At the rev-vdW-DF2 level, CaMg5Sc4 (P4/mmm) shows a DOS near EF (about ±0.4 eV) of 1.025 states/eV per atom.
At the DFT (PBEsol) level, Al substituting for Pd (4-fold site) in hexagonal Pd2Ge (P-62m) (8.33% Al) shows a DOS near EF (about ±0.4 eV) of 0.264 states/eV per atom.